Simulation summary

| Compound | Symmetry | Theory | Result |
|---|---|---|---|
| intermetallic HfTiCoNi | #216 | r2SCAN meta-GGA | per-atom electron population of the occupied Hf(5d) states 3.3; occupied Hf 5d band center relative to the Fermi level -2.64 eV; per-atom electron population of the occupied Ti(3d) states 2.9; occupied Ti 3d band center relative to the Fermi level -2.08 eV; per-atom electron population of the occupied Co(3d) states 7.8; occupied Co 3d band center relative to the Fermi level -2.52 eV |
| PtPb2 | I4/mcm | r2SCAN meta-GGA | per-atom electron population of the occupied Pt(5d) states 9.1; occupied Pt 5d band center relative to the Fermi level -2.99 eV; per-atom electron population of the occupied Pb(6s) states 1.8; occupied Pb 6s band center relative to the Fermi level -8.17 eV; per-atom electron population of the occupied Pb(6p) states 2.2; occupied Pb 6p band center relative to the Fermi level -3.33 eV |
| Mn$_{22}$GeC$_6$ | #2 | r2SCAN meta-GGA | per-atom electron population of the occupied C(2p) states 3.5; occupied C 2p band center relative to the Fermi level -5.19 eV |
| intermetallic Mg$_2$In$_6$Sn | #12 | r2SCAN meta-GGA | per-atom electron population of the occupied Sn(5p) states 3.0; occupied Sn 5p band center relative to the Fermi level -2.64 eV |
| TlPb2SbO6 | C2/c | r2SCAN meta-GGA | per-atom electron population of the occupied O(2p) states 5.0; band center ε_2p − E$_{VBM}$ of occupied O states -2.46 eV |
| intermetallic Mn$_2$FePd$_5$ | #139 | r2SCAN meta-GGA | per-atom electron population of the occupied Mn(3d) states 5.4; occupied Mn 3d band center relative to the Fermi level -3.21 eV; per-atom electron population of the occupied Fe(3d) states 6.4; occupied Fe 3d band center relative to the Fermi level -3.94 eV; per-atom electron population of the occupied Pd(4d) states 9.4; occupied Pd 4d band center relative to the Fermi level -3.00 eV |
| rubidium zinc scandium selenide (RbZnScSe$_3$) | #63 | r2SCAN+rVV10 | per-atom electron population of the occupied Rb(4p) states 6.0; band center ε_4p − E$_{VBM}$ of occupied Rb states -10.70 eV; per-atom electron population of the occupied Zn(3d) states 10; band center ε_3d − E$_{VBM}$ of occupied Zn states -6.64 eV; per-atom electron population of the occupied Sc(3d) states 1.6; per-atom electron population of the occupied Se(4p) states 5.0 |
| tin vanadium bromide (SnVBr$_4$) | #10 | r2SCAN+U+rVV10 | per-atom electron population of the occupied Sn(5s) states 2.0; band center ε_5s − E$_{VBM}$ of occupied Sn states -5.77 eV; per-atom electron population of the occupied Sn(5p) states 1.5; per-atom electron population of the occupied V(3d) states 3.6; band center ε_3d − E$_{VBM}$ of occupied V states -1.29 eV; per-atom electron population of the occupied Br(4p) states 5.4 |